Simulation summary

With r2SCAN, we obtain for a Li interstitial defect (Liᵢ) in Ta₂C (ditantalum carbide) in P3̄m1, #164 (remark: not checked against measurements) a dissolution energy of Li, referenced to bulk Li of 3.72 eV.
Calculations on aqueous [VO(C6H5O7)(OH)(H2O)]⁻ (octahedral, singlet, ligand bound by 1 alcohol O and 2 carboxyl O, protonated at carboxyl O; ligand, in any protonation state: citrate) with ωB97M-V/SMD//B3LYP-D4 with 12 explicit outer waters yield a total intrinsic atomic orbital (IAO) charge on the outer waters of -0.15 e.
With B3LYP-D4/C-PCM with 12 explicit outer waters, we obtain for [B(C₆H₅O₇)(OH)]⁻ in aqueous solution (tetrahedral, singlet, ligand bound by 1 alcohol O and 2 carboxyl O, protonated at carboxyl O; ligand, in any protonation state: citrate) a mean B–O bond length to the ligand's alcohol group of 1.461 Å, a B–O(ligand carboxyl) bond distance (mean) of 1.524 Å, an average B–O(hydroxide) bond length of 1.401 Å, a number of hydrogen bonds accepted from the solute by outer-shell water molecules of 1 and a number of solute–outer water hydrogen bonds with the solute as acceptor of 6.
Calculations on a C atom (in C8H24HfN4; bonded to 3 H and N; C-N 1.44 Å; one of 6 alike) of reacted Hf(NMe2)4 (turned into C8H24ClHfN4 (with Cl from the slab, on Si)) on Si₀.₅Ge₀.₅(100)-(2×1):Cl with one Cl per dimer atom (θ = 0.82 nm⁻²) with HSE06 ΔSCF on r2SCAN+rVV10 geometries (remark: not checked against measurements; one random arrangement of the alloy; other products may be lower) yield a carbon 1s core-electron binding-energy shift relative to C bonded to 3 H and N in gaseous Hf(NMe2)4, averaged over 8 such atoms of -0.23 eV.
With LAK on r2SCAN geometries, we obtain for an In atom (bonded to 6 O; 3.05 Å from the defect) at interstitial H (charge -1; as a hydroxyl; nearest metals In at 2.7 Å, In at 2.8 Å, In at 2.8 Å, In at 3.0 Å and In at 3.0 Å) in amorphous 10:1:1 indium-gallium-zinc oxide (remark: such values missed their lab check, which had only other elements; a learned potential made the glass; metals trap two of the electrons, and in HSE06 such forms are almost never as stable as charge +1; includes a lasting rearrangement of the glass) a ¹¹⁵In quadrupolar coupling constant C_Q of -298 MHz.
With r2SCAN with a full core hole, we obtain for an O atom (neighbours Ga at 1.83 Å (which has 5 O), Ga at 1.96 Å (5 O), In at 2.13 Å (6 O)) in amorphous In-Ga mixed oxide with a molar In-to-Ga ratio of 1:5 (non-defective cell, melt-quench realization 7, spectrum broadened by 1 eV, photon energies calibrated using the experimental ZnO peak) (remark: not checked against measurements; a learned potential made the glass) an O K-edge XANES peak height (absolute cross section, peak 1 of 3) of 1.19 Mb, a X-ray absorption cross-section σ at the 2nd of 3 O K-edge peaks of 0.72 Mb and an O K-edge XANES peak cross-section (peak 3 of 3) of 0.41 Mb.
With r2SCAN+rVV10, we obtain for lone tin adatom on suspended monolayer 1H-MoSe₂ with one oxygen dopant replacing an Se atom of the upper face (binding site reached from above the sheet) a QB(Sn) of 0.55 e, a Hirshfeld spin population of Sn, N↑ − N↓ of 1.00 μB, a spin moment of the whole cell (N↑ − N↓) of 2 μB and a nearest-neighbor Sn–O distance of 2.19 Å.
Calculations on the reaction O-B(OiPr)2* + H2O → O-B(OH)(OiPr)* + iPrOH (co-reactant's ligand exchange; following O-H* + B(OiPr)3 → O-B(OiPr)2* + iPrOH; the grafted B is bonded to one O of the surface) on α-cristobalite SiO₂(101) with a single-silanol surface concentration of 4.9 × 10¹⁴ cm⁻² (computational cell spanning 1.63 nm^2) with RPBE//r2SCAN+rVV10 (remark: r2SCAN+rVV10 missed its lab check on barriers) yield a barrier height ΔE‡ referenced to the adsorbed reactant state of 0.82 eV, a transition-state energy relative to the separated reactants of 0.64 eV, a reverse activation energy relative to the adsorbed products of 0.87 eV and an overall barrier height including desorption, max(Ej − Ei) over all states i and later states j of 0.82 eV.